Calculated properties

Task: estimate the DFT-PBEsol result for Ir_Co in manganese cobalt germanide (MnCoGe2) [P6/mmm, #191] (1 in 9).
Answer: density of states within about 0.4 eV of the Fermi energy 0.652 states/eV per atom, spin polarization ratio near the Fermi energy 10.49 %, total spin magnetic moment of the cell 15.27 μ_B and largest local spin magnetic moment μ_spin 1.857 μ_B

Q: What does DFT-PBEsol give for a 2D sheet of SnGeS2Te2?
A: The density of states within about 0.4 eV of the Fermi energy is 0.318 states/eV per atom.

Q: What does RPBE give for Sn_Hf in hafnium titanium nitride (HfTi2N3) [P-3m1, #164] (1 in 4)?
A: The density of states within about 0.4 eV of the Fermi energy is 0.380 states/eV per atom.

Q: What does DFT (LDA) give for molybdenum thallium selenide (Mo6TlSe8) [R-3, #148]?
A: The density of states within about 0.4 eV of the Fermi energy is 0.517 states/eV per atom.